DFT results

## perovskite SrHfO3 supercell of 8 formula units with 1 Hf replaced by Zn and another 2 by Ta, lowest-energy config. found, stress = 0, SG P-1
r2SCAN+rVV10 results
remark: not checked against measurements
average length of the bonds to strontium: 2.699 angstrom
minimum Sr bond distance d_min: 2.483 angstrom
ECoN(Sr): 8.7
maximum Sr displacement from the ideal position: 0.25 angstrom
average length of the bonds to zinc: 2.101 angstrom
minimum Zn bond distance d_min: 2.038 angstrom

## perovskite-type CaTiO3 in which strontium replaces 2 of the calcium atoms and hafnium replaces 2 of the titanium atoms in 8 formula units, SQS (one configuration), zero-stress relaxation, space group Cc
r2SCAN+rVV10 results
remark: not checked against measurements
average length of the bonds to strontium: 2.664 angstrom
minimum Sr bond distance d_min: 2.545 angstrom
ECoN(Sr): 9.7
maximum Sr displacement from the ideal position: 0.20 angstrom
average length of the bonds to calcium: 2.477 angstrom
minimum Ca bond distance d_min: 2.310 angstrom